{"formula": "Bi2CuAgLi4", "sg": "R3m", "case": "Ag_{Cu}^0, supercell size: 32 atoms, reference: pure elements", "xc": "MACE-MPA-0 (machine-learned potential)", "defect formation energy [eV]": -0.29}
{"formula": "C49 ZrSi2", "case": "Ge_{Si} (next to 4 Si and 4 Zr), x_Ge = 25%", "xc": "DFT-r2SCAN", "DOS near EF (about ±0.4 eV) [states/eV per atom]": 0.238}
{"formula": "ErCu2Y", "sg": "Fm-3m", "case": "(110) surface, 4.8 Å thick", "xc": "DFT-PBEsol", "DOS near EF (about ±0.2 eV) [states/eV per atom]": 2.198, "degree of spin polarisation around EF [%]": -58.46, "highest spin moment of any atom [μ_B]": 2.400}
{"formula": "2H-WTe2", "case": "2D form, 2-layer stack", "xc": "DFT (LDA)", "calculated lowest direct bandgap [eV]": 1.037}